Calculated properties

1. stannite copper cadmium germanium selenide [I-42m]: v2-sregTM calculated energy gap between occupied and unoccupied states 0.111 eV
2. tetragonal Ag-Cu compound AgCu7 [P4/mmm]: HSE06 hybrid DFT calculated energy band gap 0.00 eV
3. TlSe-type InGaTe2, (100) facet, 4.1 Å film: r2SCAN+rVV10 specific surface energy 0.35 J/m^2
4. orthorhombic NbVO5 (niobium vanadium oxide) [Pnma], Br_O (site 3 of 4), 1 in 20: mBEEF (remark: doubtful: it includes the strain energy of another functional's geometry) ΔE_sub 2.94 eV
5. RhCuAl2 [Fm-3m], Si substituting for Al, 1 in 16: r2SCAN meta-GGA lattice parameter along the a axis 5.941 Å, mean dopant-site bond length (CN = 8) 2.515 Å, change in cell volume per atom -0.370 %
6. tetragonal Ru-In compound RuIn2 [P4/mmm], In_Ru^0, 24-atom cell, In-rich: SCAN+rVV10 (remark: doubtful: it includes the strain energy of another functional's geometry) energy of formation 1.23 eV
7. triclinic Sb2SnTe5 [P1]: MS-B86bl (remark: doubtful: it includes the strain energy of another functional's geometry) E_f -0.03 eV atom⁻¹
8. stannite CCdTS [I-42m], substitutional vanadium on the Cd site, 1 in 4: r2SCAN meta-GGA lattice parameter along the a axis 5.606 Å, lattice parameter c 10.69 Å, mean dopant-site bond length (CN = 4) 2.204 Å, change in cell volume per atom -0.953 %